At the r²SCAN+rVV10 level, a slab model of the tetragonal HfO₂ (101) surface (P42/nmc, free-standing, 5 cation layers) (indexed on a 3.6 × 3.6 × 5.2 Å cell, with 4 × (O added as a peroxide) on each face per 45 Å² cell) (remark: not checked against measurements; the film left that phase as it relaxed, and what it became depends on the search) shows a half the slab's total excess 2D stress along the 7.13 Å lattice vector (tensile positive) of -2.15 N/m, an excess stress per surface transverse to the 7.13 Å cell edge (positive values tensile) of 1.04 N/m and a magnitude of the excess shear stress per face along the 7.13 Å cell edge of 2.13 N/m.